{"formula": "SrNi2Sb2", "sg": "I4/mmm", "xc": "r2SCAN", "remark": "has imaginary modes", "most imaginary phonon frequency [cm-1]": -52, "highest phonon frequency [cm-1]": 212}
{"formula": "Rb2HgF4", "sg": "I4/mmm", "xc": "r2SCAN", "remark": "has imaginary modes", "most imaginary phonon frequency [cm-1]": -60, "highest phonon frequency [cm-1]": 453, "highest longitudinal phonon frequency at gamma [cm-1]": 424}
{"formula": "NaSn(HPO4)F", "sg": "Pnma", "xc": "r2SCAN+rVV10", "remark": "has imaginary modes", "most imaginary phonon frequency [cm-1]": -30, "highest phonon frequency [cm-1]": 3445}
{"formula": "Ba3Zn6Si4TeO20", "sg": "C2/m", "xc": "r2SCAN", "remark": "has imaginary modes", "most imaginary phonon frequency [cm-1]": -19, "highest phonon frequency [cm-1]": 1060, "highest longitudinal phonon frequency at gamma [cm-1]": 1060}
{"formula": "La3As2O7Cl", "sg": "P4_2/mnm", "xc": "r2SCAN", "remark": "has imaginary modes", "most imaginary phonon frequency [cm-1]": -47, "highest phonon frequency [cm-1]": 798}
{"formula": "Sr3In2O6", "sg": "I4/mmm", "xc": "r2SCAN", "remark": "has imaginary modes", "most imaginary phonon frequency [cm-1]": -108, "highest phonon frequency [cm-1]": 711, "highest longitudinal phonon frequency at gamma [cm-1]": 680}
{"formula": "eta-Cu2In", "sg": "P63/mmc", "xc": "r2SCAN", "remark": "has imaginary modes", "most imaginary phonon frequency [cm-1]": -44, "highest phonon frequency [cm-1]": 223}
{"formula": "AuV3O9", "sg": "C2/c", "xc": "r2SCAN", "remark": "has imaginary modes", "most imaginary phonon frequency [cm-1]": -40, "highest phonon frequency [cm-1]": 1060}